Computed values

| formula | space group | functional | result |
|---|---|---|---|
| YMg$_{4}$Au$_{2}$ | P4$_{2}$/mnm, No. 136 | r2SCAN | ⟨q$_{Bader}$⟩(Y) 1.74 e; ⟨q$_{Bader}$⟩(Mg) 1.30 e; ⟨q$_{Bader}$⟩(Au) -3.47 e |
| NaCuAlF$_{6}$ | C2/c, No. 15 | r2SCAN+U | ⟨q$_{Bader}$⟩(Na) 0.92 e; ⟨q$_{Bader}$⟩(Cu) 1.46 e; ⟨q$_{Bader}$⟩(Al) 2.63 e; ⟨q$_{Bader}$⟩(F) -0.83 e |
| La$_{2}$MnIr$_{3}$Ge$_{4}$ | P$\bar{4}$m2, No. 115 | r2SCAN | ⟨q$_{Bader}$⟩(La) 1.61 e; ⟨q$_{Bader}$⟩(Mn) 0.59 e; ⟨q$_{Bader}$⟩(Ir) -1.26 e; ⟨q$_{Bader}$⟩(Ge) 0.00 e |
| Ca$_{5}$In$_{2}$ | R$\bar{3}$m, No. 166 | r2SCAN | ⟨q$_{Bader}$⟩(Ca) 1.24 e; ⟨q$_{Bader}$⟩(In) -3.09 e |